DFT results

At the HSE06 hybrid DFT level, K3TlIn2I6 [Cm] shows a mean distance from Tl to its 6 nearest neighbours of 3.557 Å and a mean distance from In to its 6 nearest neighbours of 3.543 Å.

At the HSE06 hybrid DFT level, K3Tl2InI6 [Cm] shows a mean distance from Tl to its 6 nearest neighbours of 3.560 Å and a mean distance from In to its 6 nearest neighbours of 3.546 Å.